According to DFT (r2SCAN), an In atom (with a share of the trapped electrons; neighbours O at 2.08, 2.26, 2.27 and 2.49 Å; nearest metal Ga at 2.61 Å; 1.78 Å from the defect) at an O vacancy (charge 0; the missing O was bonded to 1 In, 1 Ga and 1 Zn; nearest metals Ga at 1.5 Å, Zn at 1.8 Å, In at 1.8 Å, In at 3.4 Å and Zn at 3.4 Å) in melt-quenched amorphous InGaZnO4 (quench rate 3 K/ps) (remark: not checked against measurements; a learned potential made the glass; with the core hole its sign may differ) has an initial-state In 1s core-level shift (CLS) from the mean In binding energy in the defect-free film of 0.36 eV and an initial-state In 1s core-level binding energy shift relative to the same atom in the defect-free structure of 0.38 eV.

According to DFT (r2SCAN), an In atom (bonded to 5 O; to 6 O without the defect; 2.74 Å from the defect) at an O vacancy (charge +2; the missing O was bonded to 3 In and 1 Ga; nearest metals In at 2.0 Å, In at 2.4 Å, In at 2.7 Å, Ga at 2.9 Å and In at 3.2 Å) in amorphous In-Ga-Zn oxide (In:Ga:Zn = 4:2:3) (remark: not checked against measurements; a learned potential made the glass; without the cell's charged background, about 0.2 eV higher per unit of positive charge; with the core hole its sign may differ) has an initial-state In 1s core-level shift (CLS) from the mean In binding energy in the defect-free film of 0.48 eV and an initial-state In 1s core-level binding energy shift relative to the same atom in the defect-free structure of 0.14 eV.

According to DFT (r2SCAN), an In atom (bonded to 6 O; to 5 O without the defect; 2.66 Å from the defect) at interstitial H (charge -1; as H on metal; nearest metals Ga at 1.7 Å, In at 2.0 Å, In at 2.7 Å, Ga at 3.0 Å and In at 3.6 Å) in amorphous indium gallium oxide with an atomic In:Ga ratio of 1:1 (remark: not checked against measurements; a learned potential made the glass; usually not the lowest form at this charge; without the cell's charged background, about 0.2 eV higher per unit of positive charge; with the core hole its sign may differ) has an initial-state In 1s core-level shift (CLS) from the mean In binding energy in the defect-free film of -0.08 eV and an initial-state In 1s core-level binding energy shift relative to the same atom in the defect-free structure of 0.01 eV.

According to DFT (r2SCAN), an In atom (bonded to 6 O; 3.30 Å from the defect) at an O vacancy holding one H (charge +1; as H on metal; the missing O was bonded to 3 In and 1 Zn; nearest metals Zn at 1.6 Å, In at 2.1 Å, In at 2.6 Å, Zn at 3.0 Å and In at 3.0 Å) in a-In–Ga–Zn–O with cation ratio In:Ga:Zn = 5:1:3 (remark: not checked against measurements; a learned potential made the glass; without the cell's charged background, about 0.2 eV higher per unit of positive charge; with the core hole its sign may differ) has an initial-state In 1s core-level shift (CLS) from the mean In binding energy in the defect-free film of 0.27 eV and an initial-state In 1s core-level binding energy shift relative to the same atom in the defect-free structure of 0.02 eV.